DFT results

Compound & Case & Functional & Remark & log₁₀ of the forward rate constant kf (s⁻¹) at 200 °C & log₁₀ of the forward rate constant kf (s⁻¹) at 300 °C & log₁₀ of the forward rate constant kf (s⁻¹) at 400 °C & log10 of the reverse rate constant in s⁻¹ at 300 °C, per site at unit coverages \\
\hline
decomposition of surface-bound CHOH to surface-bound COH and hydrogen adatom on Mo(110) & - & harmonic transition-state theory on rev-vdW-DF2 & this method missed its lab check on barriers & 12.5 & 12.7 & 12.8 & 4.7 \\
dissociation step CH3NC(CH3)(O)NCH3(ad) → MeC(NMe)2(ad) + O(ad) on Ru(10-15) & Me-amd: N,N'-dimethylacetamidinate & harmonic transition-state theory on optB88-vdW//rev-vdW-DF2 & the same calculation in rev-vdW-DF2 missed its lab check on barriers & 9.0 & 9.8 & 10.4 & -5.3 \\